Calculated properties

BiCuK₂ (Cmcm, orthorhombic)
functional: r2SCAN
average volume per atom: 34.1 Å3/atom

Mg2CdSeS2 (Cmc21)
functional: r2SCAN+rVV10
bulk modulus B0: 58 GPa